Simulation summary

[r²SCAN] cubic Ni2ZrSn (Fm-3m, No. 225): superconducting T_c for a Coulomb pseudopotential of 0.10 = 3.7 K, superconducting T_c for a Coulomb pseudopotential of 0.16 = 2.1 K
[r²SCAN] RhHf2N2 (I4/mmm): superconducting T_c for a Coulomb pseudopotential of 0.10 = 0.31 K, superconducting T_c for a Coulomb pseudopotential of 0.16 = 0.00 K
[r²SCAN] hexagonal titanium aluminum carbide 312 (P63/mmc, No. 194): superconducting T_c for a Coulomb pseudopotential of 0.10 = 0.00 K, superconducting T_c for a Coulomb pseudopotential of 0.16 = 0.00 K
[PBEsol+SOC] orthorhombic Pd3Te2 (Cmcm, No. 63): superconducting T_c for a Coulomb pseudopotential of 0.10 = 3.6 K, superconducting T_c for a Coulomb pseudopotential of 0.16 = 1.9 K
[r²SCAN] rhombohedral Pd3S8 (R-3, No. 148): superconducting T_c for a Coulomb pseudopotential of 0.10 = 1.4 K, superconducting T_c for a Coulomb pseudopotential of 0.16 = 0.30 K
[r²SCAN] tetragonal pentamolybdenum trisilicide: superconducting T_c for a Coulomb pseudopotential of 0.10 = 2.4 K, superconducting T_c for a Coulomb pseudopotential of 0.16 = 0.62 K
[r²SCAN] tetragonal PdTeI (P42/mmc, No. 131): superconducting T_c for a Coulomb pseudopotential of 0.10 = 1.6 K, superconducting T_c for a Coulomb pseudopotential of 0.16 = 0.67 K
[r²SCAN] beta-Nb2C (P-31m): superconducting T_c for a Coulomb pseudopotential of 0.10 = 0.28 K, superconducting T_c for a Coulomb pseudopotential of 0.16 = 0.00 K
[r²SCAN] tetragonal tantalum disilicide (I4/mmm, No. 139): superconducting T_c for a Coulomb pseudopotential of 0.10 = 0.15 K, superconducting T_c for a Coulomb pseudopotential of 0.16 = 0.00 K
[r²SCAN] LiAg2Ge (Fm-3m): superconducting T_c for a Coulomb pseudopotential of 0.10 = 1.1 K, superconducting T_c for a Coulomb pseudopotential of 0.16 = 0.37 K
[r²SCAN] δ-NbNi3: superconducting T_c for a Coulomb pseudopotential of 0.10 = 0.00 K, superconducting T_c for a Coulomb pseudopotential of 0.16 = 0.00 K
[r²SCAN] tetragonal Pd5ZnSe (P4/mmm, No. 123): superconducting T_c for a Coulomb pseudopotential of 0.10 = 0.00 K, superconducting T_c for a Coulomb pseudopotential of 0.16 = 0.00 K
[r²SCAN] hexagonal Zr6Bi2P (P-62m, No. 189): superconducting T_c for a Coulomb pseudopotential of 0.10 = 4.0 K, superconducting T_c for a Coulomb pseudopotential of 0.16 = 1.8 K
[PBEsol+SOC] orthorhombic HfZnGaAl (Pmmm, No. 47): superconducting T_c for a Coulomb pseudopotential of 0.10 = 0.00 K, superconducting T_c for a Coulomb pseudopotential of 0.16 = 0.00 K
[PBEsol+SOC] Co2Si-type Pd2Sn: superconducting T_c for a Coulomb pseudopotential of 0.10 = 0.14 K, superconducting T_c for a Coulomb pseudopotential of 0.16 = 0.00 K
[PBEsol+SOC] tetragonal Mg2AgAu4Zn (P4/mmm, No. 123): superconducting T_c for a Coulomb pseudopotential of 0.10 = 0.18 K, superconducting T_c for a Coulomb pseudopotential of 0.16 = 0.00 K
[r²SCAN] Y2PS (R-3m): superconducting T_c for a Coulomb pseudopotential of 0.10 = 0.00 K, superconducting T_c for a Coulomb pseudopotential of 0.16 = 0.00 K
[r²SCAN] rock-salt scandium arsenide (Fm-3m, No. 225): superconducting T_c for a Coulomb pseudopotential of 0.10 = 0.00 K, superconducting T_c for a Coulomb pseudopotential of 0.16 = 0.00 K
[PBEsol+SOC] Hf3Cu4Si2 (P-62m): superconducting T_c for a Coulomb pseudopotential of 0.10 = 0.00 K, superconducting T_c for a Coulomb pseudopotential of 0.16 = 0.00 K
[r²SCAN] tetragonal BaPdSn3 (I4mm, No. 107): superconducting T_c for a Coulomb pseudopotential of 0.10 = 0.24 K, superconducting T_c for a Coulomb pseudopotential of 0.16 = 0.00 K
[r²SCAN] tetragonal CaNb2Ru3 (P4/mmm, No. 123): superconducting T_c for a Coulomb pseudopotential of 0.10 = 0.00 K, superconducting T_c for a Coulomb pseudopotential of 0.16 = 0.00 K
[PBEsol+SOC] PdSbSe (P213): superconducting T_c for a Coulomb pseudopotential of 0.10 = 0.32 K, superconducting T_c for a Coulomb pseudopotential of 0.16 = 0.00 K
[r²SCAN] silver subfluoride (Ag2F) (P-3m1, No. 164): superconducting T_c for a Coulomb pseudopotential of 0.10 = 0.00 K, superconducting T_c for a Coulomb pseudopotential of 0.16 = 0.00 K
[r²SCAN] trigonal Ag3O (P-31m, No. 162): superconducting T_c for a Coulomb pseudopotential of 0.10 = 0.00 K, superconducting T_c for a Coulomb pseudopotential of 0.16 = 0.00 K